PbZn2As (#6)
functional: PBE
heat of formation: 0.11 eV per atom

Al2Cd3O6 (#160)
functional: MACE-MPA-0 (machine-learned potential)
V/N: 12.9 A^3/atom

AlInN2 (#156)
functional: PBEsol
V/N: 12.9 A^3/atom

CoRuMo2 (#156)
functional: PBEsol
heat of formation: 0.20 eV per atom

Fe3Co2Ni (P-3m1)
functional: PBE
net magnetization: 2.03 μ_B/atom

TiMo (R-3m)
functional: r2SCAN
remark: doubtful: it includes the strain energy of another functional's geometry
energy relative to the Cmme phase: 210.4 meV per atom

W3Ti2 (Fmmm)
functional: PET-OMAD-S (machine-learned potential)
heat of formation: 0.02 eV per atom

MgCd2ZnS4 (Pmmm), at 3 GPa
functional: r2SCAN
V/N: 18.2 A^3/atom

Si3C2Ge (#8), ε_biax = +0.75% in the (001) plane
functional: PET-MAD-S 1.6 (machine-learned potential)
V/N: 13.3 A^3/atom

VNbTiN3 (#15)
functional: PBE
average DOS within approximately ±0.4 eV of the Fermi level: 0.555 states/eV per atom
relative energy E_rel (reference: Imm2 ordering): 0.450 meV per atom

In3GaSe3S (P3m1), +2% biaxial strain in the (0001) plane, other dimensions held
functional: r²SCAN+D3(BJ)
E(ε) − E(0): 6.727 meV per atom
average in-plane normal stress (+ tensile, − compressive): 1.873 GPa

In3La (#221)
functional: PBE+D3
ν_H: 0.261
longitudinal wave velocity of the polycrystalline aggregate: 3.542 km s⁻¹
S-wave velocity of the polycrystalline material: 2.014 km s⁻¹
Debye characteristic temperature from elastic data: 222.6 K
experiment: Debye temperature = 170 K (AuCu3 type, calorimetric, fit to heat capacity over 7-300 K)